Calculations on F6 Li1 Ru1 (P312) (biaxial ε_∥ = -1.2%, (0001) plane) with HSE06 hybrid DFT yield an a-axis lattice constant of 4.894 angstrom, a lattice parameter c of 4.680 angstrom, a density of 3.798 g/cm^3, a nearest-neighbor distance averaged over all atoms of 1.883 angstrom, a shortest center-to-vertex distance in the Ru coordination polyhedron of 1.854 angstrom and a maximum first-shell Ru–neighbour separation r_max of 1.854 angstrom.